Calculated properties

Crystal & Symmetry & Theory & Remark & Result \\
\hline
orthorhombic CuMnO$_3$F & Imma & r2SCAN+U & has imaginary modes; may be too low, without LO-TO splitting & highest phonon frequency 746 cm-1 \\
W₂CuYO₈ & P2/c & r²SCAN & - & highest phonon frequency 889 cm-1; highest longitudinal phonon frequency at gamma 889 cm-1; mean phonon frequency 361 cm-1; Debye temperature of the mean phonon frequency 693 K; widest phonon gap 10 cm-1; zero point energy 67.2 meV/atom \\